DFT results

Within r2SCAN+rVV10, AuBaAs (P63/mmc) is found to have an abs(CQ) for Au of 642 MHz and a highest-frequency Au NQR line of 321 MHz.
Within r²SCAN, hcp Pt (P63/mmc) is found to have an EFG Vzz (Pt) of -4.92 ×10²¹ V/m² and a Pt quadrupolar asymmetry parameter ηQ of 0.00.
MnSrTlCl5 (C2/c) was studied in r2SCAN with spin–orbit coupling, where its orbital moment μL of Mn for spins parallel to [1 0 −0.05] equals 0.005 Bohr magnetons and its orbital magnetic moment of manganese with spins along the b axis equals 0.004 Bohr magnetons.
Within r²SCAN, Cu3PtBa2Sb4 (P-4m2) is found to have an EFG Vzz (Pt) of 1.37 ×10²¹ V/m² and a Pt quadrupolar asymmetry parameter ηQ of 0.00.
Ag2SnTe2Se (Cmc21) was studied in r2SCAN+rVV10, where its root-mean-square displacement of Ag along one axis at 298 K equals 0.210 Å, its root-mean-square displacement of Sn along one axis at 298 K equals 0.130 Å, its root-mean-square displacement of Te along one axis at 298 K equals 0.163 Å and its root-mean-square displacement of Se along one axis at 298 K equals 0.143 Å.
Within r2SCAN with spin–orbit coupling, MnHf2 (C2/m) is found to have a MAE density of 2.84 MJ/m³ and a magnetic anisotropy energy (MAE) of 1.1 meV per magnetic atom.
Within r²SCAN, ZnNi4Sr5 (C2/m) is found to have a free-carrier plasma frequency of 2.16 eV, a r.m.s. Fermi speed of 2.85 ×10⁵ m/s, a resistivity–mean free path product (ρλ) of 32.7 ×10⁻¹⁶ Ω m², a lowest free-carrier plasma energy of 1.70 eV, a largest intraband plasma frequency of 2.52 eV and a resistivity × MFP along the best axis of 23.0 ×10⁻¹⁶ Ω m².
Within r2SCAN+rVV10 with HSE06 band edges, monolayer PbI2 on Rh(100) (remark: the sheet didn't stay whole; this method failed a lab check: a barrier's change between two contacts, against spectra) is found to have a barrier height ΦBn of 1.171 eV.
V(Al)–Mg(Al) in rhombohedral perovskite AlLaO3 was studied in r²SCAN (remark: the host may rearrange around Mg_Al–v_Al(+2); a level of Mg_Al–v_Al may be missing), where its metastable ε(+2/+1) − Ev equals -0.07 eV.
Interstitial H in Ba2Bi2O7 (Imma) (in equilibrium with the phases into which the crystal would decompose) was studied in r2SCAN with HSE06 band edges, where its defect formation energy at the valence band maximum (q = 0) equals 0.10 eV.
Within r2SCAN with spin–orbit coupling, V2HfSe6 (C2/m) is found to have an orbital moment μL of Hf for spins parallel to [0.40 0 1] of -0.007 Bohr magnetons and an orbital moment μL of V for spins parallel to [0.40 0 1] of -0.021 Bohr magnetons.
The 193Ir Mössbauer spectrum of Ni2Ru2Ir (P21/m) was studied in r²SCAN, where its Mössbauer quadrupole splitting of iridium equals 0.49 mm/s, its EFG Vzz (Ir) equals 3.10 ×10²¹ V/m² and its Ir quadrupolar asymmetry parameter ηQ equals 0.35.
Within r2SCAN with spin–orbit coupling, Al2Mo3V3 (R32) is found to have a MAE density of -0.025 MJ/m³ and a magnetic anisotropy energy (MAE) of -0.0060 meV per magnetic atom.
Within HSE06, a F(S) center in CoAsS (Pmn21) (remark: further charges may be stable) is found to have an ε(+1/0) − Ev of 0.04 eV and a donor ionization energy (+1/0) of 0.78 eV.
Within r²SCAN, recoil-free γ-ray resonance absorption by gold-197 in AuLaGe3 (Cmcm) is found to have a Mössbauer quadrupole splitting of gold of -0.75 mm/s, an EFG Vzz (Au) of -7.08 ×10²¹ V/m² and an Au quadrupolar asymmetry parameter ηQ of 0.03.
Recoil-free γ-ray resonance absorption by iridium-193 in IrCa3Ba (P63/mmc) was studied in r²SCAN, where its Mössbauer quadrupole splitting of iridium equals -3.22 mm/s, its EFG Vzz (Ir) equals -20.9 ×10²¹ V/m² and its Ir quadrupolar asymmetry parameter ηQ equals 0.00.